DFT results

crystal  space group  case  theory  calculated bandgap energy [eV]
BaMnP₂Se₈  P-3  (10-10) face, t_film = 15.8 Å  HSE06  0.33
ordered In₀.₅Ga₀.₅Bi  -  film, in (110) orientation,, around 13 Å in thickness, indices relative to the ordered structure's axes, outermost Bi exchanged for P  r2SCAN  0.00
NbNiCuAl  F-43m  (1 1 0) face, t_film = 6.3 Å  r2SCAN  0.00
Mn₄GeS₈  F-43m  (0 0 1) face, t_film = 13.9 Å  HSE06  0.00
MgSc₂Mn  P4/mmm  (1 1 0) face, t_film = 8.9 Å  HSE06  0.00
Ti₄NiPt₃Ge₄  P-43m  -  evGW0@r2SCAN  1.09
RhNbO₄  I4₁md  (1 0 0) face, t_film = 10.1 Å  HSE06  0.78
Ba₂Ir₃O₈  C2/m  -  HSE06  0.00
SrMg4  I4/m  (110) surface, 10.2 Å film  r2SCAN+SOC  0.00
GeSi5  P21/m  (010) surface, 3.9 Å film, hydrogen-capped  r2SCAN+rVV10  2.37
SrSiAs₂O₈  -  film, in (100) orientation,, around 12 Å in thickness, indices relative to the ordered structure's axes, outermost O exchanged for S  PBEsol  0.00
NaMg2AlS4  I-42m  -  HISS  5.03
Co2PdNi  P-6m2  (11-20) surface, 6.4 Å film  HSE06  0.00
Cs₂BaCdHgS₄  Cm  -  AM05  1.43
AgCu₂Sn₄  R-3m  (10-11) face, t_film = 7.4 Å  PBEsol  0.00
ScFeO₃  Pnma  -  HSE06  2.19
ordered Cd₀.₂Hg₀.₄Zn₀.₄Se  R3m  (11-20) face, t_film = 8.4 Å  r2SCAN+rVV10  1.43
Rb2PdO2  Cmc21  -  MS1  1.89
Zr₄CoPd  P4/mcc  (1 0 1) face, t_film = 8.2 Å  PBEsol  0.00
ordered Mg₀.₅Zn₀.₅Te  -  film, in (110) orientation,, thickness ~11 Å, Se replacing the outermost Te atoms  GAM  1.59
LaTi2Ga4  I4/mmm  (100) surface, 6.8 Å film  HSE06  0.00
Au₈Sb  -  film, in (110) orientation,, thickness ~13 Å, Cu replacing the outermost Au atoms  HISS  0.00
In₂AlGa₂As₄Bi  C222₁  -  HSE06  0.26
Ba₂NiPd₃P₈  P-4m2  -  HSE06  0.00